Calculated properties

At the r²SCAN+rVV10 level, a surface N atom (bonded to 3 Si, and to Si of the adsorbate; 1.5 Å below the adsorbate-free surface's top heavy atom) beside the adsorbed product of the step SiCl3* → SiCl2* + Cl* (earlier: Si2Cl6 dissociates at its bond to SiCl3; SiCl3 = trichlorosilyl) on bare β-Si3N4(0001) (coverage 0.67 per nm²) (remark: the surface is metastable, as it has a lower form; the product may have lower forms) shows a shortest N–Si bond length of 1.79 Å, a max. N-Si bond distance of 1.85 Å and a surface–adsorbate N–Si bond length of 1.93 Å.